First-principles data

Within hybrid DFT (HSE06), C on O's site next to Mg on Zr's site in monoclinic ZrO2 in P21/c (in its lowest form at each charge) (remark: not checked against measurements) is found to have an E_f(strained) − E_f(unstrained) for q = +4 at E_F = E_VBM, hydrostatic ΔV/V_0 = -1.5% of 211 meV, an E_f(strained) − E_f(unstrained) for q = +4 at E_F = E_VBM, hydrostatic ΔV/V_0 = +1.5% of -281 meV, a formation enthalpy change of the defect in charge state +4 with -2% equibiaxial strain in the (001) plane, Fermi energy at the valence-band edge of -152 meV, a formation enthalpy change of the defect in charge state +4 with +2% equibiaxial strain in the (001) plane, Fermi energy at the valence-band edge of -359 meV, a strain-induced shift in formation energy for charge state q = +4 with E_F at the valence band maximum, uniaxial stress along [100], ε = -1% of -41 meV and a strain-induced shift in formation energy for charge state q = +4 with E_F at the valence band maximum, uniaxial stress along [100], ε = +1% of 11 meV.
A Be_Ga-F_i pair in wurtzite gallium mononitride in P63mc (in its lowest form at each charge) was studied in hybrid DFT (HSE06) (remark: the pair may not be bound; not checked against measurements), where its E_f(strained) − E_f(unstrained) for q = -2 at E_F = E_VBM, hydrostatic ΔV/V_0 = -1.5% equals 108 meV, its E_f(strained) − E_f(unstrained) for q = -2 at E_F = E_VBM, hydrostatic ΔV/V_0 = +1.5% equals -112 meV, its formation enthalpy change of the defect in charge state -2 with -2% equibiaxial strain in the (001) plane, Fermi energy at the valence-band edge equals -212 meV, its formation enthalpy change of the defect in charge state -2 with +2% equibiaxial strain in the (001) plane, Fermi energy at the valence-band edge equals -157 meV, its formation energy at -1% strain under [100] uniaxial stress relative to the unstrained crystal, charge state -2, energetically most favourable orientation, Fermi level at the valence band maximum equals -112 meV and its formation energy at +1% strain under [100] uniaxial stress relative to the unstrained crystal, charge state -2, energetically most favourable orientation, Fermi level at the valence band maximum equals -63 meV.
An Al_Si-B_C pair in 3C-carborundum in F-43m (in its lowest form at each charge) was studied in hybrid DFT (HSE06) (remark: not checked against measurements), where its E_f(strained) − E_f(unstrained) for q = -1 at E_F = E_VBM, hydrostatic ΔV/V_0 = -1.5% equals 185 meV, its E_f(strained) − E_f(unstrained) for q = -1 at E_F = E_VBM, hydrostatic ΔV/V_0 = +1.5% equals -184 meV, its change in defect formation energy at -2% biaxial strain in the (001) plane, most favorable orientation, charge state -1, Fermi level at the VBM equals 207 meV, its change in defect formation energy at +2% biaxial strain in the (001) plane, most favorable orientation, charge state -1, Fermi level at the VBM equals -502 meV, its formation energy at -1% strain under [110] uniaxial stress relative to the unstrained crystal, charge state -1, energetically most favourable orientation, Fermi level at the valence band maximum equals -19 meV and its formation energy at +1% strain under [110] uniaxial stress relative to the unstrained crystal, charge state -1, energetically most favourable orientation, Fermi level at the valence band maximum equals -154 meV.
A Ca_Al-Vac_N pair in wurtzite aluminium nitride (in its lowest form at each charge) was studied in hybrid DFT (HSE06) (remark: not checked against measurements), where its E_f(strained) − E_f(unstrained) for q = +1 at E_F = E_VBM, hydrostatic ΔV/V_0 = -1.5% equals 220 meV, its E_f(strained) − E_f(unstrained) for q = +1 at E_F = E_VBM, hydrostatic ΔV/V_0 = +1.5% equals -226 meV, its formation enthalpy change of the defect in charge state +1 with -2% equibiaxial strain in the (001) plane, Fermi energy at the valence-band edge equals 373 meV, its formation enthalpy change of the defect in charge state +1 with +2% equibiaxial strain in the (001) plane, Fermi energy at the valence-band edge equals -444 meV, its formation energy at -1% strain under [100] uniaxial stress relative to the unstrained crystal, charge state +1, energetically most favourable orientation, Fermi level at the valence band maximum equals 40 meV and its formation energy at +1% strain under [100] uniaxial stress relative to the unstrained crystal, charge state +1, energetically most favourable orientation, Fermi level at the valence band maximum equals -85 meV.
Within hybrid DFT (HSE06), a C_O-Sc_Hf pair in hafnium(IV) oxide in Pca21 (in its lowest form at each charge) (remark: the supercell may bias an open shell's anisotropy; not checked against measurements) is found to have an E_f(strained) − E_f(unstrained) for q = +2 at E_F = E_VBM, hydrostatic ΔV/V_0 = -1.5% of 93 meV, an E_f(strained) − E_f(unstrained) for q = +2 at E_F = E_VBM, hydrostatic ΔV/V_0 = +1.5% of -107 meV, a formation enthalpy change of the defect in charge state +2 with -2% equibiaxial strain in the (001) plane, Fermi energy at the valence-band edge of 216 meV, a formation enthalpy change of the defect in charge state +2 with +2% equibiaxial strain in the (001) plane, Fermi energy at the valence-band edge of -262 meV, a strain-induced shift in formation energy for charge state q = +2 with E_F at the valence band maximum, uniaxial stress along [100], ε = -1% of 20 meV and a strain-induced shift in formation energy for charge state q = +2 with E_F at the valence band maximum, uniaxial stress along [100], ε = +1% of -24 meV.
Within hybrid DFT (HSE06), F on O's site next to Hf on Si's site in α-quartz SiO2 in P3221 (in its lowest form at each charge) (remark: not checked against measurements) is found to have an E_f(strained) − E_f(unstrained) for q = +1 at E_F = E_VBM, hydrostatic ΔV/V_0 = -1.5% of 27 meV, an E_f(strained) − E_f(unstrained) for q = +1 at E_F = E_VBM, hydrostatic ΔV/V_0 = +1.5% of -18 meV, a formation enthalpy change of the defect in charge state +1 with -2% equibiaxial strain in the (001) plane, Fermi energy at the valence-band edge of 71 meV, a formation enthalpy change of the defect in charge state +1 with +2% equibiaxial strain in the (001) plane, Fermi energy at the valence-band edge of -12 meV, a formation energy at -1% strain under [100] uniaxial stress relative to the unstrained crystal, charge state +1, energetically most favourable orientation, Fermi level at the valence band maximum of -34 meV and a formation energy at +1% strain under [100] uniaxial stress relative to the unstrained crystal, charge state +1, energetically most favourable orientation, Fermi level at the valence band maximum of -47 meV.
Within hybrid DFT (HSE06), a Si_Al-Vac_O pair in rhombohedral lanthanum aluminium oxide in R-3c (in its lowest form at each charge) (remark: rough, as the host's stress is far from linear; the pair may not be bound; not checked against measurements) is found to have an E_f(strained) − E_f(unstrained) for q = +3 at E_F = E_VBM, hydrostatic ΔV/V_0 = -1.5% of -24 meV, an E_f(strained) − E_f(unstrained) for q = +3 at E_F = E_VBM, hydrostatic ΔV/V_0 = +1.5% of 13 meV, a formation enthalpy change of the defect in charge state +3 with +2% equibiaxial strain in the (001) plane, Fermi energy at the valence-band edge of 296 meV, a formation energy at -1% strain under [100] uniaxial stress relative to the unstrained crystal, charge state +3, energetically most favourable orientation, Fermi level at the valence band maximum of 212 meV and a formation energy at +1% strain under [100] uniaxial stress relative to the unstrained crystal, charge state +3, energetically most favourable orientation, Fermi level at the valence band maximum of 104 meV.
Vanadium (V, which isn't a vacancy) on Ga's site in zinc-blende GaAs in F-43m (in its lowest form at each charge) was studied in hybrid DFT (HSE06), where its ΔE_f (q = 0) at a hydrostatic volume change ΔV/V_0 = -1.5% equals 15 meV, its ΔE_f (q = 0) at a hydrostatic volume change ΔV/V_0 = +1.5% equals -14 meV, its strain-induced change in formation energy of the defect in charge state 0, most favourable orientation, (001) biaxial strain of -2% equals 11 meV, its strain-induced change in formation energy of the defect in charge state 0, most favourable orientation, (001) biaxial strain of +2% equals -30 meV, its E_form(ε = -1%) − E_form(ε = 0), uniaxial σ ∥ [110], q = 0, lowest-energy orientation equals 4 meV and its E_form(ε = +1%) − E_form(ε = 0), uniaxial σ ∥ [110], q = 0, lowest-energy orientation equals -7 meV.
A Ca_Y-Ca_Y pair in bixbyite yttrium sesquioxide (in its lowest form at each charge) was studied in hybrid DFT (HSE06) (remark: the pair may not be bound; not checked against measurements), where its E_f(strained) − E_f(unstrained) for q = -2 at E_F = E_VBM, hydrostatic ΔV/V_0 = -1.5% equals 101 meV, its E_f(strained) − E_f(unstrained) for q = -2 at E_F = E_VBM, hydrostatic ΔV/V_0 = +1.5% equals -106 meV, its change in defect formation energy at -2% biaxial strain in the (001) plane, most favorable orientation, charge state -2, Fermi level at the VBM equals 50 meV, its change in defect formation energy at +2% biaxial strain in the (001) plane, most favorable orientation, charge state -2, Fermi level at the VBM equals -279 meV, its formation energy at -1% strain under [110] uniaxial stress relative to the unstrained crystal, charge state -2, energetically most favourable orientation, Fermi level at the valence band maximum equals 10 meV and its formation energy at +1% strain under [110] uniaxial stress relative to the unstrained crystal, charge state -2, energetically most favourable orientation, Fermi level at the valence band maximum equals -52 meV.
Within hybrid DFT (HSE06), a Sn_Ge-Vac_Ge pair in diamond-cubic germanium (in its lowest form at each charge) is found to have an E_f(strained) − E_f(unstrained) for q = -2 at E_F = E_VBM, hydrostatic ΔV/V_0 = -1.5% of -108 meV, an E_f(strained) − E_f(unstrained) for q = -2 at E_F = E_VBM, hydrostatic ΔV/V_0 = +1.5% of 94 meV, a change in defect formation energy at -2% biaxial strain in the (001) plane, most favorable orientation, charge state -2, Fermi level at the VBM of -438 meV, a change in defect formation energy at +2% biaxial strain in the (001) plane, most favorable orientation, charge state -2, Fermi level at the VBM of -234 meV, a formation energy at -1% strain under [110] uniaxial stress relative to the unstrained crystal, charge state -2, energetically most favourable orientation, Fermi level at the valence band maximum of -265 meV and a formation energy at +1% strain under [110] uniaxial stress relative to the unstrained crystal, charge state -2, energetically most favourable orientation, Fermi level at the valence band maximum of -122 meV.
Within hybrid DFT (HSE06), a Pt_Si-Se_Si pair in c-elemental silicon (in its lowest form at each charge) is found to have an E_f(strained) − E_f(unstrained) for q = +1 at E_F = E_VBM, hydrostatic ΔV/V_0 = -1.5% of 22 meV, an E_f(strained) − E_f(unstrained) for q = +1 at E_F = E_VBM, hydrostatic ΔV/V_0 = +1.5% of -23 meV, a change in defect formation energy at -2% biaxial strain in the (001) plane, most favorable orientation, charge state +1, Fermi level at the VBM of -6 meV, a change in defect formation energy at +2% biaxial strain in the (001) plane, most favorable orientation, charge state +1, Fermi level at the VBM of -7 meV, a formation energy at -1% strain under [110] uniaxial stress relative to the unstrained crystal, charge state +1, energetically most favourable orientation, Fermi level at the valence band maximum of -17 meV and a formation energy at +1% strain under [110] uniaxial stress relative to the unstrained crystal, charge state +1, energetically most favourable orientation, Fermi level at the valence band maximum of -23 meV.
Within hybrid DFT (HSE06), an Ag_Zn-Si_Zn pair in wurtzite zinc monoxide in P63mc (in its lowest form at each charge) (remark: not checked against measurements) is found to have an E_f(strained) − E_f(unstrained) for q = +1 at E_F = E_VBM, hydrostatic ΔV/V_0 = -1.5% of 79 meV, an E_f(strained) − E_f(unstrained) for q = +1 at E_F = E_VBM, hydrostatic ΔV/V_0 = +1.5% of -84 meV, a formation enthalpy change of the defect in charge state +1 with -2% equibiaxial strain in the (001) plane, Fermi energy at the valence-band edge of 141 meV, a formation enthalpy change of the defect in charge state +1 with +2% equibiaxial strain in the (001) plane, Fermi energy at the valence-band edge of -188 meV, a formation energy at -1% strain under [100] uniaxial stress relative to the unstrained crystal, charge state +1, energetically most favourable orientation, Fermi level at the valence band maximum of 28 meV and a formation energy at +1% strain under [100] uniaxial stress relative to the unstrained crystal, charge state +1, energetically most favourable orientation, Fermi level at the valence band maximum of -27 meV.
Within hybrid DFT (HSE06), a Cl_O-Mg_Al pair in alpha-aluminum(III) oxide in R-3c (in its lowest form at each charge) (remark: not checked against measurements) is found to have a ΔE_f (q = 0) at a hydrostatic volume change ΔV/V_0 = -1.5% of 369 meV, a ΔE_f (q = 0) at a hydrostatic volume change ΔV/V_0 = +1.5% of -363 meV, a formation enthalpy change of the defect in charge state 0 with -2% equibiaxial strain in the (001) plane of 789 meV, a formation enthalpy change of the defect in charge state 0 with +2% equibiaxial strain in the (001) plane of -778 meV, an E_form(ε = -1%) − E_form(ε = 0), uniaxial σ ∥ [100], q = 0, lowest-energy orientation of 121 meV and an E_form(ε = +1%) − E_form(ε = 0), uniaxial σ ∥ [100], q = 0, lowest-energy orientation of -149 meV.
Within hybrid DFT (HSE06), an Al_Si-F_O pair in zirconium(IV) silicate in I41/amd (in its lowest form at each charge) (remark: the supercell may bias an open shell's anisotropy; not checked against measurements) is found to have an E_f(strained) − E_f(unstrained) for q = -1 at E_F = E_VBM, hydrostatic ΔV/V_0 = -1.5% of 198 meV, an E_f(strained) − E_f(unstrained) for q = -1 at E_F = E_VBM, hydrostatic ΔV/V_0 = +1.5% of -199 meV, a formation enthalpy change of the defect in charge state -1 with -2% equibiaxial strain in the (001) plane, Fermi energy at the valence-band edge of 268 meV, a formation enthalpy change of the defect in charge state -1 with +2% equibiaxial strain in the (001) plane, Fermi energy at the valence-band edge of -245 meV, a formation energy at -1% strain under [100] uniaxial stress relative to the unstrained crystal, charge state -1, energetically most favourable orientation, Fermi level at the valence band maximum of 43 meV and a formation energy at +1% strain under [100] uniaxial stress relative to the unstrained crystal, charge state -1, energetically most favourable orientation, Fermi level at the valence band maximum of -78 meV.
A N_O-Y_Hf pair in ordered Hf0.5Zr0.5O2 in Pc (an ordered alloy, in its lowest form at each charge) was studied in hybrid DFT (HSE06) (remark: the supercell may bias an open shell's anisotropy; not checked against measurements), where its E_f(strained) − E_f(unstrained) for q = +3 at E_F = E_VBM, hydrostatic ΔV/V_0 = -1.5% equals 290 meV, its E_f(strained) − E_f(unstrained) for q = +3 at E_F = E_VBM, hydrostatic ΔV/V_0 = +1.5% equals -304 meV, its formation enthalpy change of the defect in charge state +3 with -2% equibiaxial strain in the (001) plane, Fermi energy at the valence-band edge equals 515 meV, its formation enthalpy change of the defect in charge state +3 with +2% equibiaxial strain in the (001) plane, Fermi energy at the valence-band edge equals -578 meV, its strain-induced shift in formation energy for charge state q = +3 with E_F at the valence band maximum, uniaxial stress along [100], ε = -1% equals 132 meV and its strain-induced shift in formation energy for charge state q = +3 with E_F at the valence band maximum, uniaxial stress along [100], ε = +1% equals -129 meV.